Calculated properties

Mo(110) at a terrace loading of 3.6 Cl/nm², etch step *MoCl3 + *Cl → MoCl4(g) (the Mo is an adatom, and takes Cl from the terrace), periodic surface cell, 1.12 nm² in area by RPBE//r2SCAN+rVV10 (remark: not checked against measurements; the open-shell product is less sure) -> overall barrier (largest rise from any state to a later one, desorption included) 3.24 eV
copper dialuminide (space group I4/mcm), diffusion of interstitial O, highest-energy TS for 3D migration, O coordination: 2 Al + 2 Cu by r2SCAN -> shortest O-Al distance 1.74 Å, shortest O-Cu distance 2.21 Å, distance of O from the nearest ideal Al site 1.43 Å, length of O's hop 4.24 Å
formation of the neutral complex [Sn(C₂H₆O₇P₂)(H₂O)₃] from [Sn(H₂O)₅]²⁺ and C₂H₆O₇P₂²⁻ with release of 2 H₂O in aqueous solution, ligand, in any protonation state: 1-hydroxyethane-1,1-diphosphonate by LC-ωPBE-D3(BJ)/SMD//B3LYP-D4 with no outer waters (remark: the same calculation in ωB97M-V/SMD missed its lab check; the method's mean absolute error on like measurements is 8.8 log units) -> log10 of the binding constant at 25 °C 20.9
O-site vacancy in amorphous quaternary In–Ga–Zn–O, In:Ga:Zn = 4:1:1 by HISS (remark: a learned potential made the glass; not checked against measurements; some of its traps are shallow in r2SCAN, and may ionise in a larger cell) -> standard deviation over samples of the transition level (+2/0, between each charge's most stable site) 0.22 eV